First-principles data

Sn3Si3N8 in Pm, -1.2% biaxial strain in the (010) plane by PET-OMat-S (machine-learned potential) → E(ε) − E(0) 3.434 meV/atom, average in-plane stress (tensile positive) -3.622 GPa
CoO in I$\bar{4}$m2, +1.2% shear, axes [110] and [001] by rigid-ion Morse (force field) (remark: doubtful) → E(ε) − E(0) 0.333 meV/atom, τ 0.740 GPa
ordered Si$_{0.5}$Ge$_{0.25}$Sn$_{0.25}$ in R3m, +2.4% [1$\bar{1}$00] uniaxial strain, lateral dimensions fixed by GFN1-xTB (tight binding) → E(ε) − E(0) 4.618 meV/atom, stress along the uniaxial loading direction (positive for tension) 2.374 GPa
In$_2$GaAs$_3$ in I$\bar{4}$m2, (001) biaxial strain, ε = +3% by DFT (PBE) → E(ε) − E(0) 11.06 meV/atom, average in-plane stress (tensile positive) 2.099 GPa